Within r²SCAN, Sc6Ga2N (space group Fm-3m) (+1% biaxial strain in the (001) plane, other dimensions held) is found to have a basal-plane resistivity due to electron-phonon scattering at room temperature of 79.01 μΩ cm, a c-axis resistivity due to electron-phonon scattering at room temperature of 78.86 μΩ cm, a λ<sub>ep</sub> of 0.489 and an average distance an electron travels between collisions at room temperature of 2.623 nm.